First-principles data

Crystal  Symmetry  Method  Result
SrLaAg3  Cmcm  r2SCAN meta-GGA  mean Bader charge (Sr) 1.40 e; mean Bader charge (La) 1.22 e; mean Bader charge (Ag) -0.87 e
ErMnSi  Pnma  r2SCAN meta-GGA  mean Bader charge (Er) 1.47 e; mean Bader charge (Mn) 0.14 e; mean Bader charge (Si) -1.62 e
TiFeCoGe  F-43m  r2SCAN meta-GGA  mean Bader charge (Ti) 1.31 e; mean Bader charge (Fe) -0.38 e; mean Bader charge (Co) -0.49 e; mean Bader charge (Ge) -0.43 e
TaAsPCl13  Cmc21  r²SCAN+rVV10  mean Bader charge (Ta) 2.62 e; mean Bader charge (As) 1.38 e; mean Bader charge (P) 2.98 e; mean Bader charge (Cl) -0.54 e